Calculated properties

compound  space group  case  functional  theoretical energy band gap [eV]
C6H6Cl6FeO9Ru2  No. 2  at 1.5 GPa  DD-RSH-CAM  5.66
CuH (cuprous hydride)  No. 186  -  GW (G₀W₀@PBEsol)  1.01
ScAuTe2  No. 166  on the lattice of ScInTe2  r2SCAN+rVV10  0.00
Al6TeSe2S3  No. 156  on the lattice of Ga6TeSe2S3  rev-vdW-DF2  0.45